Formula & Space group & System & Theory & Remark & Result \\
\hline
PtAg & Pmmn & - & PET-OMAD-S (machine-learned potential) & - & arithmetic mean of the Voigt and Reuss shear moduli 33.63 GPa; polycrystalline Young's modulus (Hill) 94.92 GPa; Poisson's ratio (Hill) 0.411; longitudinal sound speed in the polycrystalline material 3.740 km/s; transverse wave speed cT in a polycrystalline solid 1.452 km/s; Debye temperature from elastic wave velocities 195.4 K \\
tetragonal WPt4Ag3 & I4/mmm & - & PET-OMat-S (machine-learned potential) & - & arithmetic mean of the Voigt and Reuss shear moduli 59.14 GPa; polycrystalline Young's modulus (Hill) 159.0 GPa; single-crystal elastic constant C11 228.5 GPa; single-crystal elastic constant C12 146.2 GPa; single-crystal elastic constant C13 140.9 GPa; single-crystal elastic constant C33 221.2 GPa \\
orthorhombic ordered Sn0.1Ge0.1Si0.8 & Imm2 & - & GFN1-xTB (tight binding) & - & arithmetic mean of the Voigt and Reuss shear moduli 37.96 GPa; polycrystalline Young's modulus (Hill) 98.47 GPa; Poisson's ratio (Hill) 0.297; hardness (Vickers, empirical estimate) 5.733 GPa; longitudinal sound speed in the polycrystalline material 6.621 km/s \\
hexagonal GeSc2HfO6 & P-6m2 & - & SevenNet-l3i5 (machine-learned potential) & - & arithmetic mean of the Voigt and Reuss shear moduli 30.20 GPa; polycrystalline Young's modulus (Hill) 84.44 GPa; single-crystal elastic constant C11 206.6 GPa; single-crystal elastic constant C12 181.6 GPa; single-crystal elastic constant C13 85.78 GPa; single-crystal elastic constant C33 170.3 GPa \\
trigonal CaBeAsH & P3m1 & in the unit cell of CaBePH & SevenNet-0 (machine-learned potential) & - & arithmetic mean of the Voigt and Reuss shear moduli 39.50 GPa; polycrystalline Young's modulus (Hill) 101.4 GPa; single-crystal elastic constant C11 144.8 GPa; single-crystal elastic constant C12 55.79 GPa; single-crystal elastic constant C13 47.68 GPa; single-crystal elastic constant C33 115.5 GPa \\
orthorhombic ordered In0.2Al0.8P0.8Sb0.2 & Imm2 & in the unit cell of InAl4P4As & DFT-PBEsol & - & arithmetic mean of the Voigt and Reuss shear moduli 34.55 GPa; polycrystalline Young's modulus (Hill) 91.95 GPa; Poisson's ratio (Hill) 0.331; longitudinal sound speed in the polycrystalline material 6.193 km/s; transverse wave speed cT in a polycrystalline solid 3.114 km/s; Debye temperature from elastic wave velocities 372.0 K \\
trigonal CsScZnF6 & P312 & - & DFT-PBEsol & - & arithmetic mean of the Voigt and Reuss shear moduli 12.89 GPa; polycrystalline Young's modulus (Hill) 34.18 GPa; single-crystal elastic constant C11 65.65 GPa; single-crystal elastic constant C12 36.69 GPa; single-crystal elastic constant C13 19.97 GPa \\
Mn2GeCl6 & C2/m & - & rVV10 & - & arithmetic mean of the Voigt and Reuss shear moduli 11.13 GPa; polycrystalline Young's modulus (Hill) 28.98 GPa; largest single-site spin moment (m_max) 4.486 Bohr magnetons; Poisson's ratio (Hill) 0.302 \\
trigonal TaNbInC & P-3m1 & - & MACE-MPA-0 (machine-learned potential) & - & arithmetic mean of the Voigt and Reuss shear moduli 82.99 GPa; polycrystalline Young's modulus (Hill) 213.8 GPa; single-crystal elastic constant C11 294.0 GPa; single-crystal elastic constant C12 107.4 GPa; single-crystal elastic constant C13 109.5 GPa; single-crystal elastic constant C33 270.8 GPa \\
InAl7As7Bi & Cm & - & PET-OMat-S (machine-learned potential) & - & arithmetic mean of the Voigt and Reuss shear moduli 34.87 GPa; polycrystalline Young's modulus (Hill) 87.67 GPa; Poisson's ratio (Hill) 0.257; longitudinal sound speed in the polycrystalline material 5.004 km/s; transverse wave speed cT in a polycrystalline solid 2.861 km/s; Debye temperature from elastic wave velocities 322.5 K \\
rhombohedral KB2SbO6 & R-3 & - & SevenNet-0 (machine-learned potential) & - & arithmetic mean of the Voigt and Reuss shear moduli 31.14 GPa; polycrystalline Young's modulus (Hill) 77.61 GPa; single-crystal elastic constant C11 160.6 GPa; single-crystal elastic constant C12 25.58 GPa; single-crystal elastic constant C13 28.01 GPa; single-crystal elastic constant C33 47.21 GPa \\
TaRhAu & I4mm & - & MACE-MPA-0 (machine-learned potential) & - & arithmetic mean of the Voigt and Reuss shear moduli 69.85 GPa; polycrystalline Young's modulus (Hill) 188.9 GPa; single-crystal elastic constant C11 257.6 GPa; single-crystal elastic constant C12 220.2 GPa; single-crystal elastic constant C13 147.8 GPa; single-crystal elastic constant C33 374.9 GPa \\
hexagonal Mo3Ru2Ni & P-6m2 & - & PET-OMat-S (machine-learned potential) & - & arithmetic mean of the Voigt and Reuss shear moduli 74.63 GPa; polycrystalline Young's modulus (Hill) 202.3 GPa; single-crystal elastic constant C11 314.2 GPa; single-crystal elastic constant C12 212.5 GPa; single-crystal elastic constant C13 168.1 GPa; single-crystal elastic constant C33 377.5 GPa \\
orthorhombic NaBa2Sr2B3N6 & Fmmm & - & SevenNet-l3i5 (machine-learned potential) & - & arithmetic mean of the Voigt and Reuss shear moduli 31.38 GPa; polycrystalline Young's modulus (Hill) 81.56 GPa; Poisson's ratio (Hill) 0.299; longitudinal sound speed in the polycrystalline material 5.126 km/s; transverse wave speed cT in a polycrystalline solid 2.743 km/s; Debye temperature from elastic wave velocities 356.4 K \\
trigonal TiTa3Co7Cu & P3m1 & - & EAM (force field) & - & arithmetic mean of the Voigt and Reuss shear moduli 61.60 GPa; polycrystalline Young's modulus (Hill) 165.8 GPa; single-crystal elastic constant C11 273.4 GPa; single-crystal elastic constant C12 134.1 GPa; single-crystal elastic constant C13 129.3 GPa; single-crystal elastic constant C33 284.3 GPa \\
rhombohedral NaNdO2 & R-3m & - & SevenNet-l3i5 (machine-learned potential) & - & arithmetic mean of the Voigt and Reuss shear moduli 39.18 GPa; polycrystalline Young's modulus (Hill) 99.70 GPa; single-crystal elastic constant C11 186.2 GPa; single-crystal elastic constant C12 63.17 GPa; single-crystal elastic constant C13 31.48 GPa; single-crystal elastic constant C33 88.30 GPa \\
CdGa4P4Se & Cm & - & SevenNet-0 (machine-learned potential) & - & arithmetic mean of the Voigt and Reuss shear moduli 25.24 GPa; polycrystalline Young's modulus (Hill) 67.20 GPa; single-crystal elastic constant C11 103.2 GPa; single-crystal elastic constant C12 47.27 GPa; single-crystal elastic constant C13 44.75 GPa; single-crystal elastic constant C33 117.3 GPa \\
orthorhombic Ga2In4AsSb5 & Pmm2 & - & DFT-PBEsol & - & arithmetic mean of the Voigt and Reuss shear moduli 23.08 GPa; polycrystalline Young's modulus (Hill) 59.47 GPa; Poisson's ratio (Hill) 0.288; hardness (Vickers, empirical estimate) 3.485 GPa; longitudinal sound speed in the polycrystalline material 3.708 km/s; transverse wave speed cT in a polycrystalline solid 2.022 km/s \\
orthorhombic SrCo2Ga2 & Fddd & - & DFT-PBEsol & - & arithmetic mean of the Voigt and Reuss shear moduli 26.64 GPa; polycrystalline Young's modulus (Hill) 72.14 GPa; Poisson's ratio (Hill) 0.354; longitudinal sound speed in the polycrystalline material 4.268 km/s; transverse wave speed cT in a polycrystalline solid 2.030 km/s; Debye temperature from elastic wave velocities 260.8 K \\
trigonal Sn3Pt2S7Se3 & P3m1 & - & PET-MAD-S 1.6+D3(BJ) (machine-learned potential) & - & arithmetic mean of the Voigt and Reuss shear moduli 26.95 GPa; polycrystalline Young's modulus (Hill) 67.65 GPa; single-crystal elastic constant C11 143.3 GPa; single-crystal elastic constant C12 46.77 GPa; single-crystal elastic constant C13 19.50 GPa; single-crystal elastic constant C33 41.56 GPa \\
tetragonal Mn2Zr2CSi2 & I4/mmm & - & SevenNet-l3i5 (machine-learned potential) & - & arithmetic mean of the Voigt and Reuss shear moduli 48.94 GPa; polycrystalline Young's modulus (Hill) 131.6 GPa; single-crystal elastic constant C11 213.3 GPa; single-crystal elastic constant C12 97.15 GPa; single-crystal elastic constant C13 99.53 GPa; single-crystal elastic constant C33 252.9 GPa \\
tetragonal Nb4Fe2NiPtSn4 & I-4 & - & DFT (r2SCAN) & - & arithmetic mean of the Voigt and Reuss shear moduli 75.93 GPa; polycrystalline Young's modulus (Hill) 197.8 GPa; single-crystal elastic constant C11 284.4 GPa; single-crystal elastic constant C12 108.3 GPa; single-crystal elastic constant C13 106.4 GPa \\
monoclinic MgCd2Cu2O5 & Cm & - & PET-OMat-S (machine-learned potential) & not the ground state & arithmetic mean of the Voigt and Reuss shear moduli 28.66 GPa; polycrystalline Young's modulus (Hill) 78.52 GPa; Poisson's ratio (Hill) 0.370; longitudinal sound speed in the polycrystalline material 4.883 km/s; transverse wave speed cT in a polycrystalline solid 2.220 km/s; Debye temperature from elastic wave velocities 316.7 K \\
tetragonal MgPd5Sn & P4/mmm & - & PET-OMat-S (machine-learned potential) & - & arithmetic mean of the Voigt and Reuss shear moduli 38.43 GPa; polycrystalline Young's modulus (Hill) 104.1 GPa; single-crystal elastic constant C11 152.8 GPa; single-crystal elastic constant C12 89.34 GPa; single-crystal elastic constant C13 111.4 GPa; single-crystal elastic constant C33 144.4 GPa \\